First-principles data

When CoNbRu (Imma) (-1% biaxial strain in the (100) plane) is calculated with PBEsol, the longest Co bond length in the first coordination shell is 2.428 Å and the ε$_{zz}$ (z normal to the (100) plane) is 0.906 %.
We ran PBEsol on Co$_5$Pd (Amm2) (-1.5% biaxial strain in the (001) plane) and found that its longest Co bond length in the first coordination shell is 2.614 Å and its ε$_{zz}$ (z normal to the (001) plane) is 1.261 %.
When TiVCo2Si2 (P21/m) (+2% biaxial strain in the (001) plane) is calculated with LDA, the longest Co bond length in the first coordination shell is 2.310 Å and the ε$_{zz}$ (z normal to the (001) plane) is -1.498 %.
We ran PBE on Co$_2$GeSi (P2$_1$) (-0.5% uniaxial strain along [001]) and found that its longest Co bond length in the first coordination shell is 2.894 Å and its mean lateral strain ε$_{lat}$ is 0.139 %.
When Co3NiSi8 (C2/m) (+1.6% biaxial strain in the (100) plane) is calculated with PBE, the longest Co bond length in the first coordination shell is 2.350 Å and the ε$_{zz}$ (z normal to the (100) plane) is -1.150 %.
When CoFe$_2$Ni (P2/m) (-1.6% biaxial strain in the (100) plane) is calculated with PBE, the longest Co bond length in the first coordination shell is 2.472 Å and the ε$_{zz}$ (z normal to the (100) plane) is 0.944 %.
We ran PBE on CoGeNiSi (Pmn2$_1$) (-3.6% biaxial strain in the (001) plane, other dimensions held) (remark: doubtful) and found that its longest Co bond length in the first coordination shell is 2.758 Å.
We ran PBEsol on WMnCo2P2 (Pmn21) (+1% biaxial strain in the (100) plane) and found that its longest Co bond length in the first coordination shell is 2.273 Å and its ε$_{zz}$ (z normal to the (100) plane) is -1.172 %.
When Co$_7$Fe (Cmm2) (+1% uniaxial strain along [010]) is calculated with PBE, the longest Co bond length in the first coordination shell is 2.542 Å and the mean lateral strain ε$_{lat}$ is -0.214 %.
When CoHfIr$_2$Si$_4$ (Pm) (+1.5% biaxial strain in the (001) plane) is calculated with PBEsol, the longest Co bond length in the first coordination shell is 2.364 Å and the ε$_{zz}$ (z normal to the (001) plane) is -1.557 %.
We ran PBEsol on CoLaO$_3$ (Imma) and found that its longest Co bond length in the first coordination shell is 1.923 Å.
When B$_2$C$_2$CoSc$_3$ (Imm2) (+1% biaxial strain in the (010) plane) is calculated with PBEsol, the longest Co bond length in the first coordination shell is 2.059 Å and the ε$_{zz}$ (z normal to the (010) plane) is -1.071 %.
When CoNi$_3$Si$_8$ (Cmmm) (+2% biaxial strain in the (001) plane) is calculated with PBE, the longest Co bond length in the first coordination shell is 2.343 Å and the ε$_{zz}$ (z normal to the (001) plane) is -1.397 %.
When B$_4$Co$_3$Fe$_5$ (Cm) (-1.6% biaxial strain in the (010) plane) is calculated with LDA, the longest Co bond length in the first coordination shell is 2.631 Å and the ε$_{zz}$ (z normal to the (010) plane) is 1.712 %.
We ran PBE on B$_2$CoFe$_3$ (Fmm2) (+1.6% uniaxial strain along [010]) and found that its longest Co bond length in the first coordination shell is 2.694 Å and its mean lateral strain ε$_{lat}$ is -0.385 %.
When Co$_2$CuRu$_3$ (Pm) (-2% uniaxial strain along [010]) is calculated with PBE, the longest Co bond length in the first coordination shell is 2.740 Å and the mean lateral strain ε$_{lat}$ is 0.601 %.